First-principles data

| crystal | case | functional | remark | result |
|---|---|---|---|---|
| unfunctionalized ZrN(100) | ordered monolayer of the carboxylic acid C5H10O2 (R-COOH → RCOO* + ½ H2, R = butyl), 3.82 molecules per nm², 2 per cell | BEEF-vdW on rev-vdW-DF2 geometries | not checked against measurements | SAM formation energy per molecule vs the unfunctionalized surface and gas-phase precursor (negative if exothermic) -3.02 eV; substrate workfunction (WF) before SAM deposition 2.70 eV |
| *SiHF2 → *SiHF + *F on the Si/Ti-terminated Ti5Si3(0001) facet | - | optB88-vdW//rev-vdW-DF2 | not checked against measurements; the program warned about an electronic state | surface reaction energy ΔE, each adsorbate in its own cell -0.84 eV |
| fluorinated monoclinic ZrO2(-111) surface at a F coverage of 18.0 nm⁻² | ligand transfer F* + In(CH3)3 → CH3* + InF(CH3)2, which hands CH3 to a top Zr atom (originally bonded to 5 F and 3 O), 1.33 nm² cell | RPBE//r²SCAN+rVV10 | not checked against measurements; the starting site has a lower form; the surface is metastable, as it has a lower form | energy of the deepest well located, relative to the separated reactants 0.10 eV; reaction energy from the most strongly bound state found to the separated products 0.99 eV |
| Cl-modified Al(110) (4.4 Cl nm⁻² added to the bare surface) | recoil ejection of AlCl from the surface, kick along the outward normal to the group fragment of 1 Al and 1 Cl as a whole with ligands that it shared with its neighbours, which has 7 Al-Al, 1 Al-Cl and 1 Cl-Al bonds to the surface and whose Al lies 2.12 Å below the highest atom, 0.90 nm² cell at 0 K, one trajectory after a recoil of 3.208 eV | r²SCAN molecular dynamics | - | rise of the fragment of 1 Al and 1 Cl (at 186.82 fs) 3.50 Å; rise of the fragment of 1 Al and 1 Cl (at 241.36 fs) 4.01 Å |